First-principles data

Compound	Space group	Case	Functional	Remark	Workfunction [eV]
Ge$_{6}$TaV$_{2}$ (001)	C222	film thickness 13.2 Å	HSE06	doubtful	4.44
Ca3ZrPd4	P4/mmm	(110) surface, 12.0 Å film	HISS	-	3.27
CaZn2Al2	I4/mmm	(100) surface, 4.1 Å film	HSE06	-	3.54
CuGaMn (11$\bar{2}$0)	P6$_{3}$/mmc	film thickness 8.2 Å	HSE06	-	4.56
Fe6AlSi5	Immm	(001) surface, 5.8 Å film	PBEsol	-	5.01
Ag$_{6}$Au$_{3}$In$_{2}$	-	(001) film, thickness ≈ 10 Å, indices referred to the ordered cell, Bi substituted for the outermost Ag	LDA	doubtful	4.23
orthorhombic CV$_{2}$ (110)	-	film thickness 3.5 Å	LDA	-	3.95
Ni$_{4}$Sn$_{6}$Y (001)	I$\bar{4}$2m	film thickness 9.3 Å	HSE12s	-	4.68
Ca$_{2}$O$_{3}$Sc	-	(001) film, parent-cubic {110} orientation, thickness of about 10 Å, with replacement of the outermost calcium by strontium	PBEsol	-	3.13
Al$_{3}$In$_{2}$PdY$_{3}$ (10$\bar{1}$0)	P$\bar{6}$2m	film thickness 6.2 Å	HSE06	-	3.44
Ni$_{5}$Ru$_{4}$V$_{4}$ (100)	I4/m	film thickness 4.6 Å	PBEsol	-	4.33
GeNiZr (001)	Pnma	film thickness 14.6 Å	PBEsol	-	3.59
AlZnZr$_{2}$	-	(010) film, slab thickness of about 8 Å, surface indexed in the ordered cell	optPBE-vdW	-	3.55
BaGa2Ge2	I4/mmm	(100) surface, 8.9 Å film	r2SCAN	-	3.83
LiSe$_{4}$TiV (010)	Cm	film thickness 3.5 Å	LDA	doubtful	5.24
ordered InP$_{0.5}$Sb$_{0.5}$ (010)	P2$_{1}$/m	film thickness 11.0 Å	WC	-	4.24
CNb$_{2}$Sb (11$\bar{2}$0)	R$\bar{3}$m	film thickness 11.4 Å	MS-PBEl	-	3.85
GdO$_{4}$Sr$_{2}$ (100)	Pbam	film thickness 12.2 Å	r2SCAN	-	5.20
Ge$_{4}$HfSc (010)	Amm2	film thickness 3.8 Å	r2SCAN	doubtful	4.58
Cu$_{3}$Ir (10$\bar{1}$0)	P6$_{3}$/mmc	film thickness 13.4 Å	PBEsol	-	5.23
AlZn$_{4}$	-	(10-11) film, ~10 Å thick ({733} of the parent cubic lattice)	BEEF-vdW	-	4.34
Zr2TiS3Se3	-	Sc substituting for Zr (next to 3 S and 3 Se) in a sheet, 1 in 6	PBEsol	doubtful	6.06
InSn	P-6m2	(11-20) surface, 9.7 Å film	optPBE-vdW	-	4.13
CoCrP$_{2}$ (010)	P2$_{1}$/m	film thickness 10.7 Å	PBEsol	-	4.79